DFT results

α-cristobalite SiO2(101) surface with 4.9 single silanol groups per nm², Sb atom (in C6H18SbSi2Sn; bonded to 2 Si and Sn) of the adsorbed product of the step O-SnCl* + Sb(SiMe3)3 → O-Sn(Sb(SiMe3)2)* + SiMe3Cl (earlier: SnCl2 binds at O-H and loses Cl as HCl), surface coverage 0.61 nm⁻² | r2SCAN+rVV10 (remark: the product may have lower forms) | shortest bond length Sb-Si: 2.58 Å | longest bond length Sb-Si: 2.60 Å | bond length Sb-Sn: 2.84 Å | height above the adsorbate-free surface's top heavy atom: 2.2 Å